First-principles data

barium neodymium iron sulfide (BaNd2FeS5) [I4/mcm, No. 140] by DFT (r2SCAN) -> electron density-of-states effective mass 6.4 m_e, CB effective density of states at room temperature 4.1e+20 cm⁻³, energy separation to the next conduction band of the same spin 0.02 eV, effective hole mass 3.7 m_e, density of states effective mass of holes 3.9 m_e, effective density of states at the valence band edge at room temperature 1.9e+20 cm⁻³
C14H12BBrN2O2 [C2/m, No. 12] by r2SCAN+rVV10 -> electron density-of-states effective mass 14 m_e, CB effective density of states at room temperature 1.3e+21 cm⁻³, energy offset of the second conduction band from the first 0.49 eV, effective hole mass 5.0 m_e, density of states effective mass of holes 8.3 m_e, effective density of states at the valence band edge at room temperature 6e+20 cm⁻³
ordered OsAs0.5P1.5 [Pm, No. 6] by DFT (r2SCAN) -> electron density-of-states effective mass 1.4 m_e, CB effective density of states at room temperature 4.2e+19 cm⁻³, energy offset of the second conduction band from the first 0.34 eV, effective hole mass 1.1 m_e, density of states effective mass of holes 2.2 m_e, effective density of states at the valence band edge at room temperature 8.1e+19 cm⁻³
Rb2MoIBr5 [I4mm, No. 107] by r2SCAN+U+rVV10 -> electron density-of-states effective mass 2.2 m_e, CB effective density of states at room temperature 8e+19 cm⁻³, energy separation to the next conduction band of the same spin 1.30 eV, effective hole mass 1.4 m_e, density of states effective mass of holes 2.8 m_e, effective density of states at the valence band edge at room temperature 1.2e+20 cm⁻³
calcium rhodium ruthenium oxide (CaRhRuO6) [P-31c, No. 163] by DFT (r2SCAN) -> electron density-of-states effective mass 3.9 m_e, CB effective density of states at room temperature 2e+20 cm⁻³, energy separation to the next conduction band of the same spin 0.00 eV, effective hole mass 8.3 m_e, density of states effective mass of holes 16 m_e, effective density of states at the valence band edge at room temperature 1.6e+21 cm⁻³
RaF2 [Fm-3m] by DFT (r2SCAN) -> electron density-of-states effective mass 0.43 m_e, CB effective density of states at room temperature 7.1e+18 cm⁻³, energy offset of the second conduction band from the first 3.73 eV, effective hole mass 4.9 m_e, density of states effective mass of holes 25 m_e, effective density of states at the valence band edge at room temperature 3.1e+21 cm⁻³
Ba3MgGe2O8 [P-3, No. 147] by DFT (r2SCAN) -> electron density-of-states effective mass 0.41 m_e, CB effective density of states at room temperature 6.5e+18 cm⁻³, energy offset of the second conduction band from the first 0.91 eV, effective hole mass 6.1 m_e, density of states effective mass of holes 6.8 m_e, effective density of states at the valence band edge at room temperature 4.5e+20 cm⁻³
radium cerium arsenide (RaCeAs2) [R-3m, No. 166] by r2SCAN+rVV10 -> electron density-of-states effective mass 20 m_e, CB effective density of states at room temperature 2.2e+21 cm⁻³, energy offset of the second conduction band from the first 0.05 eV, effective hole mass 1.1 m_e, density of states effective mass of holes 4.4 m_e, effective density of states at the valence band edge at room temperature 2.3e+20 cm⁻³
strontium lanthanum silver sulfide (SrLaAgS3) [Cmcm, No. 63] by r2SCAN+rVV10 -> electron density-of-states effective mass 1.1 m_e, CB effective density of states at room temperature 2.7e+19 cm⁻³, energy offset of the second conduction band from the first 0.19 eV, effective hole mass 1.5 m_e, density of states effective mass of holes 1.9 m_e, effective density of states at the valence band edge at room temperature 6.7e+19 cm⁻³
RbCdAsCl6 [P312, No. 149] by r2SCAN+rVV10 -> electron density-of-states effective mass 2.6 m_e, CB effective density of states at room temperature 1.1e+20 cm⁻³, energy offset of the second conduction band from the first 0.27 eV, effective hole mass 21 m_e, density of states effective mass of holes 20 m_e, effective density of states at the valence band edge at room temperature 2.3e+21 cm⁻³
C9H15NO8 [P21, No. 4] by r2SCAN+rVV10 -> electron density-of-states effective mass 4.6 m_e, CB effective density of states at room temperature 2.5e+20 cm⁻³, energy offset of the second conduction band from the first 0.00 eV, effective hole mass 6.1 m_e, density of states effective mass of holes 10 m_e, effective density of states at the valence band edge at room temperature 8.5e+20 cm⁻³
cesium calcium cobalt chloride (CsCaCo2Cl8) [P-1, No. 2] by r2SCAN+U+rVV10 -> electron density-of-states effective mass 14 m_e, CB effective density of states at room temperature 1.3e+21 cm⁻³, energy separation to the next conduction band of the same spin 2.56 eV, effective hole mass 8.4 m_e, density of states effective mass of holes 8.7 m_e, effective density of states at the valence band edge at room temperature 6.4e+20 cm⁻³
Ag2CO3 [C2/c, No. 15] by r2SCAN+rVV10 -> electron density-of-states effective mass 0.72 m_e, CB effective density of states at room temperature 1.5e+19 cm⁻³, energy offset of the second conduction band from the first 2.21 eV, effective hole mass 1.3 m_e, density of states effective mass of holes 4.4 m_e, effective density of states at the valence band edge at room temperature 2.3e+20 cm⁻³
Ag5Cl2F3 [C2/m, No. 12] by DFT (r2SCAN) -> electron density-of-states effective mass 0.35 m_e, CB effective density of states at room temperature 5.1e+18 cm⁻³, energy offset of the second conduction band from the first 3.34 eV, effective hole mass 2.0 m_e, density of states effective mass of holes 2.8 m_e, effective density of states at the valence band edge at room temperature 1.2e+20 cm⁻³
ScTaRh2Bi2 [Pmn21] by DFT (r2SCAN) -> electron density-of-states effective mass 2.0 m_e, CB effective density of states at room temperature 7e+19 cm⁻³, energy offset of the second conduction band from the first 0.00 eV, effective hole mass 0.58 m_e, density of states effective mass of holes 1.1 m_e, effective density of states at the valence band edge at room temperature 2.7e+19 cm⁻³
Na2Cd2PoO6 [C2/m, No. 12] by DFT (r2SCAN) -> electron density-of-states effective mass 0.43 m_e, CB effective density of states at room temperature 7e+18 cm⁻³, energy offset of the second conduction band from the first 3.35 eV, effective hole mass 6.7 m_e, density of states effective mass of holes 8.7 m_e, effective density of states at the valence band edge at room temperature 6.4e+20 cm⁻³
C11H11ClN2O [P21, No. 4] by r2SCAN+rVV10 -> electron density-of-states effective mass 12 m_e, CB effective density of states at room temperature 1e+21 cm⁻³, energy offset of the second conduction band from the first 0.00 eV, effective hole mass 10 m_e, density of states effective mass of holes 8.5 m_e, effective density of states at the valence band edge at room temperature 6.3e+20 cm⁻³
BaLa2In2S7 [Pbam] by DFT (r2SCAN) -> electron density-of-states effective mass 0.27 m_e, CB effective density of states at room temperature 3.6e+18 cm⁻³, energy offset of the second conduction band from the first 0.21 eV, effective hole mass 0.79 m_e, density of states effective mass of holes 0.95 m_e, effective density of states at the valence band edge at room temperature 2.3e+19 cm⁻³
Zn2P2S6 [R-3, No. 148] by r2SCAN+rVV10 -> electron density-of-states effective mass 0.42 m_e, CB effective density of states at room temperature 6.8e+18 cm⁻³, energy offset of the second conduction band from the first 1.07 eV, effective hole mass 0.81 m_e, density of states effective mass of holes 3.7 m_e, effective density of states at the valence band edge at room temperature 1.8e+20 cm⁻³
ZnNiF4 [Cmmm] by r2SCAN+U -> electron density-of-states effective mass 0.48 m_e, CB effective density of states at room temperature 8.3e+18 cm⁻³, energy separation to the next conduction band of the same spin 0.50 eV, effective hole mass 2.1 m_e, density of states effective mass of holes 2.1 m_e, effective density of states at the valence band edge at room temperature 7.4e+19 cm⁻³
LuHPo [P-6m2, No. 187] by DFT (r2SCAN) -> electron density-of-states effective mass 1.1 m_e, CB effective density of states at room temperature 2.7e+19 cm⁻³, energy offset of the second conduction band from the first 1.40 eV, effective hole mass 0.24 m_e, density of states effective mass of holes 0.27 m_e, effective density of states at the valence band edge at room temperature 3.6e+18 cm⁻³
Cs2NbI4Cl2 [I4/mmm] by r2SCAN+rVV10 -> electron density-of-states effective mass 3.1 m_e, CB effective density of states at room temperature 1.3e+20 cm⁻³, energy separation to the next conduction band of the same spin 0.04 eV, effective hole mass 6.2 m_e, density of states effective mass of holes 4.8 m_e, effective density of states at the valence band edge at room temperature 2.6e+20 cm⁻³
brannerite-type ZnV2O6 by DFT (r2SCAN) -> electron density-of-states effective mass 11 m_e, CB effective density of states at room temperature 8.8e+20 cm⁻³, energy offset of the second conduction band from the first 0.02 eV, effective hole mass 1.5 m_e, density of states effective mass of holes 2.8 m_e, effective density of states at the valence band edge at room temperature 1.2e+20 cm⁻³
Tl2Pd2O7 [Fd-3m] by DFT (r2SCAN) -> electron density-of-states effective mass 0.51 m_e, CB effective density of states at room temperature 9.2e+18 cm⁻³, energy offset of the second conduction band from the first 0.18 eV, effective hole mass 1.7 m_e, density of states effective mass of holes 4.1 m_e, effective density of states at the valence band edge at room temperature 2.1e+20 cm⁻³
cesium praseodymium actinium oxide (Cs3PrAc2O6) [C2/m, No. 12] by DFT (r2SCAN) -> electron density-of-states effective mass 1.2 m_e, CB effective density of states at room temperature 3.2e+19 cm⁻³, energy offset of the second conduction band from the first 0.80 eV, effective hole mass 1.7 m_e, density of states effective mass of holes 5.1 m_e, effective density of states at the valence band edge at room temperature 2.9e+20 cm⁻³
sodium chromium titanium oxide (NaCrTiO4) [Imma, No. 74] by r2SCAN+U -> electron density-of-states effective mass 2.6 m_e, CB effective density of states at room temperature 1.1e+20 cm⁻³, energy separation to the next conduction band of the same spin 0.00 eV, effective hole mass 10 m_e, density of states effective mass of holes 10 m_e, effective density of states at the valence band edge at room temperature 7.9e+20 cm⁻³
sodium uranium tantalum nitride (Na3U2TaN6) [C2/m, No. 12] by DFT (r2SCAN) -> electron density-of-states effective mass 2.2 m_e, CB effective density of states at room temperature 8.1e+19 cm⁻³, energy separation to the next conduction band of the same spin 0.39 eV, effective hole mass 22 m_e, density of states effective mass of holes 25 m_e, effective density of states at the valence band edge at room temperature 3.1e+21 cm⁻³
lithium magnesium bromide (Li2MgBr4) [Cmmm, No. 65] by DFT (r2SCAN) -> electron density-of-states effective mass 0.33 m_e, CB effective density of states at room temperature 4.8e+18 cm⁻³, energy offset of the second conduction band from the first 1.11 eV, effective hole mass 1.9 m_e, density of states effective mass of holes 6.0 m_e, effective density of states at the valence band edge at room temperature 3.7e+20 cm⁻³
CaY2Te2Se2 [P2/m, No. 10] by r2SCAN+rVV10 -> electron density-of-states effective mass 0.76 m_e, CB effective density of states at room temperature 1.7e+19 cm⁻³, energy offset of the second conduction band from the first 0.39 eV, effective hole mass 0.65 m_e, density of states effective mass of holes 1.3 m_e, effective density of states at the valence band edge at room temperature 3.9e+19 cm⁻³
CsHoW2O8 [P-3m1] by DFT (r2SCAN) -> electron density-of-states effective mass 2.4 m_e, CB effective density of states at room temperature 9.4e+19 cm⁻³, energy offset of the second conduction band from the first 0.00 eV, effective hole mass 4.4 m_e, density of states effective mass of holes 11 m_e, effective density of states at the valence band edge at room temperature 9.3e+20 cm⁻³
Tl2HfBr2Cl4 [C2/m, No. 12] by r2SCAN+rVV10 -> electron density-of-states effective mass 3.7 m_e, CB effective density of states at room temperature 1.8e+20 cm⁻³, energy offset of the second conduction band from the first 0.00 eV, effective hole mass 1.6 m_e, density of states effective mass of holes 3.5 m_e, effective density of states at the valence band edge at room temperature 1.7e+20 cm⁻³
radium magnesium osmium hydride (RaMg2OsH8) [P42/mmc, No. 131] by DFT (r2SCAN) -> electron density-of-states effective mass 0.73 m_e, CB effective density of states at room temperature 1.6e+19 cm⁻³, energy offset of the second conduction band from the first 0.32 eV, effective hole mass 3.3 m_e, density of states effective mass of holes 6.4 m_e, effective density of states at the valence band edge at room temperature 4.1e+20 cm⁻³